Simulation summary

Calculations on Sr5GeAs2 [Cmcm, no. 63] with r2SCAN yield a total magnetic moment per atom of 0.00 μB per atom. Calculations on CsTe3I [C2] with r2SCAN yield a formation energy of -0.70 eV per atom. Calculations on V2MnLi6O6 [P-3m1, no. 164] with r²SCAN+U yield a spin-spiral energy gain over the lowest collinear state of 8.9 meV per magnetic atom, a spin-spiral rotation angle per unit length of 775 ° per nm, a pitch length of the magnetic spiral of 5 angstrom and a spin-spiral turn angle between the closest neighbors that turn, measured from collinear alignment of 60 degrees. With HSE06, we obtain for BaV3NS4 [Pmmn] a theoretical Eg of 0.62 eV. With r²SCAN+rVV10, we obtain for TaSnLaO6 [P2_1/c, no. 14] a formation energy of -2.98 eV per atom. Calculations on MoMnLiO4F [C2/c, no. 15] with r2SCAN yield a mean atomic volume of 13.2 Å³/atom. With r²SCAN+rVV10, we obtain for Co2Mn3SiO12H2 [Pm, no. 6] a maximum local moment m_max of 2.41 Bohr magnetons, a μ0M of 0.00 T and a ferromagnetic stabilization energy relative to the lowest competing magnetic order of -35 meV per magnetic atom. With r²SCAN+rVV10, we obtain for WMnCu2Te5 [P-42_1m, no. 113] a density of 6.62 g cm⁻³, an energy relative to competing phases of 45 meV atom⁻¹ and a cohesive energy (E_coh) of 3.79 eV per atom. With r2SCAN, we obtain for GaAg3SiO5 [C2/c, no. 15] a formation energy of -1.44 eV per atom. With r2SCAN, we obtain for Mg2LuLa [Fm-3m, no. 225] a density of 5.27 g cm⁻³, a cohesive energy (E_coh) of 3.00 eV per atom and a N(EF) of 1.04 per eV per atom. Calculations on Hf3O4H4 [I4/mmm, no. 139] with HSE06 yield a theoretical Eg of 0.09 eV. With r2SCAN, we obtain for MoNb3N4 [P-6m2, no. 187] a total magnetic moment per atom of 0.00 μB per atom. With r2SCAN, we obtain for AuNi2 [Immm, no. 71] a mean atomic volume of 12.9 Å³/atom. With r²SCAN+U, we obtain for Cr16O23 [C2, no. 5] a mean atomic volume of 9.9 Å³/atom. Calculations on V2MoC3 [P63/mmc] with r2SCAN yield a total magnetic moment per atom of 0.00 μB per atom. Calculations on monoclinic wolframite-type CuWO4 [P2/c] with r²SCAN+U yield a formation energy of -1.73 eV per atom. As measured, CuWO4 (P-1) has a formation enthalpy of -1105 kJ/mol (298 K). With r²SCAN+U, we obtain for CuCaO2 [Cmcm, no. 63] a shear modulus of 52 GPa and a tensile modulus of 135 GPa. Calculations on VCuBiO6 [P2_1/m, no. 11] with r²SCAN+rVV10 yield a formation energy of -1.41 eV per atom. Calculations on CuO [R-3c, no. 167] with r²SCAN+U yield a formation energy of -0.75 eV per atom. In the lab, CuO (monoclinic, C2/c) shows a formation enthalpy of -155.2 kJ/mol (298 K). Calculations on the (101) surface of Ho2Rh3Ge5 [Ibam] with r2SCAN yield an electron work function of 4.28 eV. With PBEsol, we obtain for RuO2 [P4_2/mnm, no. 136] a formation energy of -1.11 eV per atom. Experiment gives it a formation enthalpy of -72.8 kcal/mol (298 K). Calculations on Cu2Se3 [Pmn2_1, no. 31] with r²SCAN+rVV10 yield a mean atomic volume of 19.3 Å³/atom. With r²SCAN+rVV10, we obtain for the (100) surface of Cs10CrAs14O4I2 [P1] (no spin) (remark: perhaps lowered by a distortion) a surface energy per unit area of 0.21 J/m². Calculations on VCu3O5 [P2/m, no. 10] with r²SCAN+U yield a total magnetic moment per atom of 0.00 μB per atom. With r2SCAN, we obtain for BiGaO3 [P4mm] a mean atomic volume of 12.8 Å³/atom. With r2SCAN, we obtain for GdO2 [C2/m, no. 12] a maximum local moment m_max of 6.85 Bohr magnetons, a μ0M of 0.00 T and a ferromagnetic stabilization energy relative to the lowest competing magnetic order of -3 meV per magnetic atom. Calculations on the (103) surface of BiRh2O6 [Pnnm] with r2SCAN yield an electron work function of 5.74 eV. With DD-RSH-CAM, we obtain for monazite NdPO4 (remark: 4f levels left out) a theoretical Eg of 9.41 eV. With r²SCAN+rVV10, we obtain for GeSb4Se4 [P-3m1, no. 164] a total magnetic moment per atom of 0.00 μB per atom. With r²SCAN+U+rVV10, we obtain for Fe7O7(OH)5 [Cm] (remark: the magnetic order is undecided) a maximum local moment m_max of 4.02 Bohr magnetons, a μ0M of 0.14 T and a ferromagnetic stabilization energy relative to the lowest competing magnetic order of -127 meV per magnetic atom. With r2SCAN, we obtain for FeB3 [P-6m2] a maximum local moment m_max of 1.58 Bohr magnetons, a μ0M of 0.58 T, an abs((N_↑ − N_↓)/(N_↑ + N_↓)) at EF of 36 % and a ferromagnetic stabilization energy relative to the lowest competing magnetic order of 22 meV per magnetic atom. Calculations on TaLaRa2O6 [R-3, no. 148] with r2SCAN yield a mean atomic volume of 16.8 Å³/atom.